compound	case	functional	remark	result
OH-terminated amorphous SiO2 (4.1 OH nm⁻²)	reaction O-H* + Ru(cymene)(chd) → O-Ru(cymene)(chd·H)* (Ru(cymene)(chd) = (1,3-cyclohexadiene)(p-cymene)ruthenium) at a full inhibitor layer of (dimethylamino)trimethylsilane (bound by SiMe3(NMe2) + H* → SiC3H9* + C2H7N; 2.8 per nm²), less one molecule per cell,, 1.45 nm² periodic slab model	HSE06-D3(BJ)//r²SCAN+rVV10	not checked against measurements; an unconfirmed saddle; one patch of a glass that a learned potential made; the slab has a lower form	apparent activation energy relative to the separated reactants 0.39 eV; E_a from the adsorbed state 1.35 eV; transition-state energy difference between the inhibited and uninhibited surfaces (inhibited − uninhibited, each at its best site) 1.05 eV
bare Ru(0001)	reaction C4H7O* + H2 → butanal + H* at a full inhibitor layer of butanal (bound by butanal → C4H7O* + ½ H2; 3.8 per nm²), 1.57 nm² cell	RPBE//r²SCAN+rVV10	r2SCAN+rVV10 missed its lab check on layers' densities and losses	apparent activation energy relative to the separated reactants 0.30 eV; largest step barrier relative to a minimum on the path 0.21 eV; adsorbed-product state energy with respect to the isolated reactants -0.06 eV; ΔE, separated reactants → separated products -0.95 eV; overall energy change from isolated reactants to isolated products (with annealing of the surface) -1.11 eV; desorption energy E_des of the gas-phase product -0.88 eV
amorphous Si3N4 surface with 4.3 NH2 nm⁻² and 4.3 NH nm⁻²	reaction N-H* + HfCp(NMe2)3 → N-Hf(C5H5)(NMe2)2* + HNMe2 (HfCp(NMe2)3 = (cyclopentadienyl)tris(dimethylamido)hafnium) at a full inhibitor layer of butanal (bound by butanal → C4H8O*; 0.9 per nm²), 1.16 nm² periodic slab model	ωB97M-V//r²SCAN+rVV10	not checked against measurements; its edge-sharing tetrahedra may be unusually reactive; one patch of a glass that a learned potential made; the slab has a lower form	apparent activation energy relative to the separated reactants -0.49 eV; E_a from the adsorbed state 0.88 eV; transition-state energy difference between the inhibited and uninhibited surfaces (inhibited − uninhibited, each at its best site) 0.05 eV; adsorbed-product state energy with respect to the isolated reactants -1.26 eV; ΔE, separated reactants → separated products -0.87 eV
OH-terminated amorphous Al2O3 (7.2 OH nm⁻²)	reaction [C2F3O2]* + Mo(CO)6 → [C2F3O2]Mo(CO)5* + CO at a full inhibitor layer of CF3COOH (bound by CF3COOH + OH* → C2O2F3* + H2O; 3.6 per nm²), 1.11 nm² periodic slab model	ωB97M-V//r²SCAN+rVV10	not checked against measurements; an unconfirmed saddle; one patch of a glass that a learned potential made; the slab has a lower form	apparent activation energy relative to the separated reactants 0.81 eV; E_a from the adsorbed state 1.46 eV
clean TiN (100) facet	reaction [C4H7O]* + MoF6 → F* + [C4H7O]MoF5* at a full inhibitor layer of butanal (bound by butanal → C4H7O* + ½ H2; 5.6 per nm²), less one molecule per cell,, 1.78 nm² periodic slab model	rev-vdW-DF2//r²SCAN+rVV10	not checked against measurements; a lower path may exist; from a constrained structure, not a true saddle; the top may be a constrained point on the way into the layer	apparent activation energy relative to the separated reactants -1.07 eV
clean Cu(111)	reaction RuO4 → RuO3* + O* at a full inhibitor layer of pyrrole (bound by pyrrole → C4H4N* + ½ H2; 4.0 per nm²), 1.48 nm² periodic slab model	r²SCAN+rVV10	not checked against measurements; the inhibitors move aside, over an unknown barrier	apparent activation energy relative to the separated reactants -2.23 eV; E_a from the adsorbed state 1.08 eV; transition-state energy difference between the inhibited and uninhibited surfaces (inhibited − uninhibited, each at its best site) 0.58 eV; adsorbed-product state energy with respect to the isolated reactants -2.74 eV
bare W(110)	reaction Hf(MeCp)2Me(OMe) → C14H19HfO* + H* (by C-H scission; Hf(MeCp)2Me(OMe) = methoxo(methyl)bis(methylcyclopentadienyl)hafnium), 1.13 nm² cell	r²SCAN+rVV10	this method missed its lab check on barriers; crowded by its periodic images	apparent activation energy relative to the separated reactants -2.94 eV
amorphous HfO2 with 6.7 OH per nm²	reaction O-H* + HfCp(NMe2)3 → O-Hf(C5H5)(NMe2)2* + HNMe2 (HfCp(NMe2)3 = (cyclopentadienyl)tris(dimethylamido)hafnium) at a full inhibitor layer of ethanol (bound by EtOH + OH* → C2H5O* + H2O; 5.9 per nm²), less one molecule per cell,, 1.19 nm² cell	optB88-vdW//r²SCAN+rVV10	not checked against measurements; one patch of a glass that a learned potential made	apparent activation energy relative to the separated reactants 1.08 eV; E_a from the adsorbed state 2.28 eV; transition-state energy difference between the inhibited and uninhibited surfaces (inhibited − uninhibited, each at its best site) 2.82 eV; adsorbed-product state energy with respect to the isolated reactants 1.10 eV; ΔE, separated reactants → separated products 0.06 eV